the gas-phase reaction LaCl3(NHMe2) → LaCl3 + HNMe2 by PBE0-D3(BJ) (remark: not checked against measurements) -> bond dissociation enthalpy at 298 K 133.2 kJ/mol, reaction entropy at 298 K and 1 bar 161 J/(mol K)
gas-phase SnCl₂(C₂H₄) fragmentation yielding SnCl₂ and C₂H₄ by ωB97M-V//ωB97X-D3(BJ) (remark: not checked against measurements) -> bond dissociation energy at 0 K 0.34 eV
gas-phase reaction Ba(iPr-amd)2 + H2O → Ba(OH)(iPr-amd) + HiPr-amd, iPr-amd: N,N'-diisopropylacetamidinato by r2SCAN-D4//PBE0-D3(BJ) (remark: not checked against measurements) -> reaction enthalpy at 298 K 17.5 kJ/mol
polar orthorhombic (Pca21) ZrO2 with Mg on 9.38% of the cation sites and compensating vacancies on 4.69% of the O sites, stress-free, one quasi-random Zr29Mg3O61 cell, single domain, axis 1 the long one and 3 along the polarization as counted from fluorite by r2SCAN+rVV10 (remark: not checked against measurements; a more distorted form of the stress-free polar phase is lower) -> elastic constant C44 62 GPa, elastic constant C55 67 GPa, elastic constant C66 81 GPa
amorphous SiO₂ with 4.1 OH/nm², band of the Si-O stretch of OH bonded to Si (mixed with the motion of the slab's own bonds; the higher in wavenumber of 2 such; one mode per cell) at the reacting site before the step O-H* + SiMe3Cl → O-SiMe2Cl* + CH4, 1.5 nm² surface cell by rev-vdW-DF2 (remark: not checked against measurements; one small patch, and a learned potential made the glass) -> infrared intensity (per cell, field normal to the surface) 48 km/mol
the reaction cyclo[C(CCH2)CHCHCHCH]* → cyclo[C(CCH)CHCHCHCH]* + H* on Al/Ir-terminated IrAl(110) by r2SCAN+rVV10//rev-vdW-DF2 (remark: the same calculation in rev-vdW-DF2 missed its lab check) -> activation barrier from the adsorbed reactant 0.69 eV, energy of the transition state relative to the gas-phase reactant -2.85 eV
SiH3(NiPr2) adsorbed on fluorinated monoclinic ZrO2(-111), with 18.0 F per nm², coverage 0.75 per nm², intact by RPBE-D3//r2SCAN+rVV10 (remark: not checked against measurements; the surface is metastable, as it has a lower form; a bond of the surface opens) -> adsorption energy (negative if bound) -0.75 eV
non-crystalline HfO₂ layer over a non-crystalline InGaZnO₄ underlayer, Ga atom (bonded to 5 O at 1.83 to 2.04 Å; 2.6 Å from the defect's centre; 1.0 Å into the amorphous InGaZnO4 from the interface) at interstitial H (charge +1; 0.5 Å into the amorphous HfO2 from the interface) in a stack by PBEsol ΔSCF on HSE06 geometries (remark: atoms' shifts narrowly missed their lab check; one small model of the interface) -> core-level Ga 2p binding-energy shift (relative to the same atom without the defect) 0.58 eV, initial-state part of the Ga 2p shift (relative to the same atom without the defect) 0.55 eV, final-state (screening) part of the Ga 2p shift (relative to the same atom without the defect) 0.03 eV
the reaction cyclo[C(CHCH)CHCHCHCH]* + O* → cyclo[C(CCH)CHCHCHCH]* + OH* on Mo(110) by harmonic transition-state theory on r2SCAN+rVV10//rev-vdW-DF2 (remark: the same calculation in rev-vdW-DF2 missed its lab check on barriers) -> log10 of the forward rate constant in s⁻¹ (200 °C, per site at unit coverages) -4.6, log10 of the forward rate constant in s⁻¹ (300 °C, per site at unit coverages) -1.5, log10 of the forward rate constant in s⁻¹ (400 °C, per site at unit coverages) 0.7, log10 of the backward rate constant in s⁻¹ (300 °C, per site at unit coverages) 4.6
HfO₂(1̄11) (monoclinic, hydroxylated, 2.3 terminal OH nm⁻² + 2.3 bridging OH nm⁻²), surface Hf atom (bonded to 6 O, and to N of the adsorbate; 1.5 Å below the adsorbate-free surface's top heavy atom) beside intact adsorbed SiMe2(NMe2)2, coverage 0.76 × 10¹⁴ cm⁻² by PBEsol ΔSCF on r2SCAN+rVV10 geometries (remark: its lab check passed, but had no case like this; its calibration, in a metal, may not carry over; less sure for a transition metal in a compound) -> core-level Hf 4f7/2 binding energy (from the vacuum level of the adsorbate-free surface, calibrated to one measured line) 21.19 eV
O₂ molecule at an interstitial site in amorphous InGaZnO with an In:Ga:Zn ratio of 1:3:2 by HISS (remark: a learned potential made the glass; not checked against measurements, and a related check on crystals missed) -> standard deviation over sites beside voids of the effective correlation energy U 0.57 eV
glassy InGaZnO₄, O atom (of a hydroxyl; neighbours Ga at 2.02 Å (which has 6 O), In at 2.23 Å (5 O), In at 2.48 Å (5 O); H at 0.981 Å; 0.98 Å from the defect) at interstitial H (charge +1; as a hydroxyl; nearest metals In at 2.3 Å, Ga at 2.4 Å, In at 2.5 Å, Ga at 2.6 Å and Ga at 2.9 Å), spectrum broadened by 1 eV, photon energies calibrated using the experimental ZnO peak by r2SCAN with a full core hole (remark: not checked against measurements; a learned potential made the glass) -> peak cross-section of the O K-edge absorption (1st of 3 peaks) 0.60 Mb, peak cross-section of the O K-edge absorption (2nd of 3 peaks) 1.81 Mb, peak cross-section of the O K-edge absorption (3rd of 3 peaks) 1.18 Mb
hydrogen interstitial (H_i) in a-In-Ga-Zn-O with In:Ga:Zn = 3:1:2, sample #7, 168 atoms by DD-PBE0 + transition-state theory with r2SCAN prefactors (remark: a learned potential made the glass; the activation energy is too high, to judge by measurements) -> activation energy of the defect's diffusivity (charge +1, 100 to 400 °C) 1.39 eV, log10 of the diffusivity's Arrhenius prefactor in cm²/s (charge +1, 100 to 400 °C) -0.5
β-Si3N4(0001) with 6.0 OH and 6.0 NH per nm², carrying the product of O-H* + MoCl5 → O-MoCl4* + HCl, reaction MoCl4* + H2 → MoHCl3* + HCl, 1.50 nm² cell by HSE06-D3(BJ)//r2SCAN+rVV10 (remark: not checked against measurements; the precursor's own reaction is doubtful; the slab has a lower form) -> activation barrier (from the adsorbed state) 0.96 eV, transition-state energy (relative to the separated reactants) 0.91 eV, reaction energy (from the separated reactants to the adsorbed products) 0.42 eV, reaction energy (from the separated reactants to the separated products) 0.79 eV, desorption energy of the gaseous product 0.37 eV
elementary step Ti(NH₂)I* → Ti(NH₂)* + I* at the N/Ti-terminated (100) surface of TiN by rev-vdW-DF2 -> Ti-I distance in the transition state (breaking bond) 4.59 Å, magnitude of the transition state's imaginary frequency (rigid slab) 38 cm-1, net Bader charge on the adsorbate in the transition state -0.26 e, zero-point correction to the forward barrier -0.02 eV
gas-phase reaction Al(C2H5)2(EtCp) → Al(cyclo[C(CH2)CHCHCHCH])(C2H5)2 + CH3 by ωB97M(2)//PBE0-D3(BJ) (remark: not checked against measurements) -> reaction enthalpy at 298 K 325.9 kJ/mol